DFT results

We ran r²SCAN on a Zn atom (bonded to 4 O; to 5 O without the defect; 2.91 Å from the defect) at interstitial H (charge -1; as H on metal; nearest metals In at 1.9 Å, In at 2.2 Å, Ga at 2.9 Å, Zn at 2.9 Å and In at 3.1 Å) in amorphous In-Ga-Zn oxide (In:Ga:Zn = 10:1:1) (remark: such values missed their lab check; a learned potential made the glass; usually not the lowest form at this charge) and found that its quadrupole coupling C_Q of ⁶⁷Zn is 34.3 MHz and its field-gradient asymmetry η is 0.37.

When a Zn atom (bonded to 4 O at 1.96 to 2.06 Å) (the highest in coupling of 3 such) in Ga-Zn-O in the amorphous phase (Ga:Zn at. ratio 1:5) (no defects, quench #4) is calculated with HSE06 on r2SCAN geometries (remark: such values missed their lab check; a learned potential made the glass), the quadrupole coupling C_Q of ⁶⁷Zn is 22.7 MHz.

We ran HSE06 on r2SCAN geometries on a Zn atom (neighbours O at 1.87, 1.94 and 1.96 Å; nearest metal Zn at 2.85 Å; 2.32 Å from the defect) at interstitial H (charge +1; as a hydroxyl; nearest metals Zn at 2.3 Å, Zn at 2.3 Å, Ga at 2.4 Å, Zn at 2.5 Å and Ga at 3.0 Å) in Ga-Zn-O in the amorphous phase (Ga:Zn at. ratio 1:1) (remark: such values missed their lab check; a learned potential made the glass) and found that its quadrupole coupling C_Q of ⁶⁷Zn is 50.5 MHz and its field-gradient asymmetry η is 0.60.

We ran HSE06 on r2SCAN geometries on a Zn atom (bonded to 4 O; 3.95 Å from the defect) at an O vacancy holding one H (charge -1; as H on metal; the missing O was bonded to 2 In and 2 Zn; nearest metals Zn at 1.5 Å, In at 1.7 Å, Zn at 2.1 Å, In at 2.5 Å and In at 3.5 Å) in amorphous In-Ga-Zn oxide (In:Ga:Zn = 2:1:3) (remark: such values missed their lab check; a learned potential made the glass; it may ionize in a larger cell; metals trap two of the electrons, and in HSE06 such forms are almost never as stable as charge +1) and found that its quadrupole coupling C_Q of ⁶⁷Zn is 25.5 MHz.

When a Zn atom (bonded to 3 O; to 4 O without the defect; 3.84 Å from the defect) at an O vacancy (charge 0; the missing O was bonded to 1 In and 2 Ga; nearest metals Ga at 1.6 Å, Ga at 1.6 Å, In at 2.9 Å, Ga at 3.1 Å and Zn at 3.1 Å) in a-In–Ga–Zn–O with cation ratio In:Ga:Zn = 1:2:1 is calculated with LAK on r2SCAN geometries (remark: such values missed their lab check; a learned potential made the glass), the quadrupole coupling C_Q of ⁶⁷Zn is 51.6 MHz.

When a Zn atom (bonded to 4 O at 1.99 to 2.08 Å) in a-In–Ga–Zn–O with cation ratio In:Ga:Zn = 1:1:4 (no defects, quench #6) is calculated with HSE06 on r2SCAN geometries (remark: such values missed their lab check; a learned potential made the glass), the quadrupole coupling C_Q of ⁶⁷Zn is 11.0 MHz.

We ran HSE06 on r2SCAN geometries on a Zn atom (bonded to 4 O at 1.94 to 2.03 Å) in amorphous Ga-Zn oxide (Ga:Zn = 1:2) (defect-free, quenched sample 4) (remark: such values missed their lab check; a learned potential made the glass; the sign means little, as η is near 1) and found that its quadrupole coupling C_Q of ⁶⁷Zn is -16.0 MHz.

We ran HSE06 on r2SCAN geometries on a Zn atom (bonded to 4 O; 3.98 Å from the defect) at an O vacancy (charge +2; the missing O was bonded to 4 Zn; nearest metals Zn at 2.0 Å, Zn at 2.1 Å, Zn at 2.3 Å, Zn at 2.5 Å and Zn at 3.5 Å) in In-Zn-O in the amorphous phase (In:Zn at. ratio 1:2) (remark: such values missed their lab check; a learned potential made the glass; includes a lasting rearrangement of the glass; the sign means little, as η is near 1) and found that its quadrupole coupling C_Q of ⁶⁷Zn is 17.9 MHz.